## LaMg2Y2(001) surface [Cmcm], film thickness 5.5 Å
DFT-r2SCAN results
density of states within about 0.2 eV of the Fermi level: 1.192 states/eV per atom

## MgY4Te5 [I4/m], (100) surface, 9.6 Å film
DFT-HSE06 results
density of states within about 0.2 eV of the Fermi level: 0.408 states/eV per atom

## Al2OSc6(111) surface [Fm-3m], film thickness 20.2 Å
optPBE-vdW results
density of states within about 0.2 eV of the Fermi level: 1.141 states/eV per atom

## GeIrMg(100) surface [P4/nmm], film thickness 6.1 Å
BLYP results
density of states within about 0.2 eV of the Fermi level: 0.511 states/eV per atom

## As3Y2Zr(110) surface [I4/mmm], film thickness 8.4 Å
HSEsol results
density of states within about 0.2 eV of the Fermi level: 0.235 states/eV per atom

## hR24-tungsten triboride(10-10) surface, film thickness 6.0 Å
DFT-HSE06 results
density of states within about 0.2 eV of the Fermi level: 0.265 states/eV per atom

## C6NbZr5(010) surface [C2/m], film thickness 4.9 Å
DFT-PBEsol results
density of states within about 0.2 eV of the Fermi level: 0.477 states/eV per atom

## Ir3Sn4, (10-11) slab, ~7 Å thick, outermost Sn replaced by Pb
DFT-HSE06 results
remark: doubtful
density of states within about 0.2 eV of the Fermi level: 0.396 states/eV per atom

## Mo2Se3Te [Pm], two-dimensional structure, thickness of 3 layers
r2SCAN+D3(BJ) results
density of states within about 0.2 eV of the Fermi level: 0.159 states/eV per atom

## Al4CuNbRu4(010) surface [Amm2], film thickness 8.4 Å
BEEF-vdW results
density of states within about 0.2 eV of the Fermi level: 0.474 states/eV per atom

## AlCuGa(100) surface [P4/nmm], film thickness 4.1 Å
r2SCAN+D3(BJ) results
remark: doubtful
density of states within about 0.2 eV of the Fermi level: 0.353 states/eV per atom

## IrLa3Pd2Sn3 [P-62m]
DFT-HSE06 results
density of states within about 0.2 eV of the Fermi level: 0.310 states/eV per atom

## TaVSi [Pnma], (001) surface, 3.9 Å film
HSE12s results
density of states within about 0.2 eV of the Fermi level: 0.506 states/eV per atom

## Ca2IrSr(001) surface [Cmcm], film thickness 18.4 Å
DFT-PBEsol results
density of states within about 0.2 eV of the Fermi level: 0.488 states/eV per atom

## Au4Cu(110) surface [I4/mmm], film thickness 8.1 Å
DFT-HSE06 results
density of states within about 0.2 eV of the Fermi level: 0.261 states/eV per atom

## AuSc, (110) slab, ~14 Å thick, outermost Sc replaced by Mn
optB88-vdW results
density of states within about 0.2 eV of the Fermi level: 0.726 states/eV per atom
spin polarisation near the Fermi level: -18.54 %
largest spin moment on one atom: 4.161 μB